Calculated properties

Within HSE06, F-site Cl in rutile magnesium fluoride (No. 136) is found to have a dNN(Cl–F) at q = +2 of 1.62 Å, a Cl off-site displacement, q = +2 of 0.86 Å, a dNN(Cl–Mg) at q = +1 of 2.33 Å and a Cl off-site displacement, q = +1 of 0.09 Å.